DFT results

PBEsol ΔSCF on r²SCAN geometries predicts that a Mo atom (bonded to 1 H at 1.85 Å and 10 Mo at 2.62 to 3.16 Å; bonded to the added H; 2.0 Å into the electrode from the electrode's outer plane) at interstitial H (3.3 Å into the electrode from the electrode's outer plane) in a stack of amorphous Al2O3 between Mo(110) electrodes with 6.2 more O per nm² (remark: atoms' shifts narrowly missed their lab check; one small model of the interface; the stack has a lower, rebuilt form) has a Mo 3d chemical shift relative to the same atom in the absence of the defect of -0.06 eV, a ΔEB^initial(Mo 3d) vs. the same atom without the defect of -0.04 eV and a final-state contribution to the Mo 3d core-level shift relative to the same atom without the defect of -0.02 eV.
HSE06 ΔSCF on r²SCAN geometries gives the oxygen-molybdenum pair (Oᵢ–Mo_In) in cubic In₂O₃ (charge +3, on the In site with 6 O at 2.13 to 2.23 Å, atom: Mo with 7 O at 1.84 to 2.10 Å, part of the defect) (remark: such values missed their lab check, which had only other elements) a Mo 3d binding energy minus that of molybdenum substituting for indium in charge state +3 of 0.00 eV.